Computed values

With r²SCAN, we obtain for CaGe₂ in No. 164 a modulus of rigidity of 34 GPa and a Young's modulus of elasticity of 85 GPa.

Calculations on BaSiO3 in P212121 with HSE yield an n-type Fermi surface complexity factor Nv*K* from HSE06 of 1, an effective mass m* of electrons along the axis of smallest mass from the HSE06 hybrid functional of 0.39 m0, a me* (HSE06, heaviest direction) of 0.48 m0, a minimum vertical separation between the two lowest conduction bands near the CBM (HSE06) of 1.1 eV, an assured Fermi surface complexity factor for electrons from HSE06 of 1 and an assured conduction-band density of states effective mass at the HSE06 level of 0.43 m0.